crystal & symmetry & case & functional & remark & result \\
\hline
rhombohedral CaCd2ZnSe4 & R3m, rhombohedral & - & DFT (r2SCAN) & - & ΔEf -1.04 eV/atom \\
tetragonal YV2Ga2 & I4/mmm, tetragonal & - & HISS & - & density of states N(E) averaged over approximately EF ± 0.2 eV 0.669 states/eV per atom \\
monoclinic SrGe2Br6 & C2/m, monoclinic & - & SOGGA & doubtful: it includes the strain energy of another functional's geometry & ΔEf -1.19 eV/atom \\
Cu2SiS2Te & Imm2 & at 4 GPa & HSEsol & - & theoretical energy gap 1.54 eV \\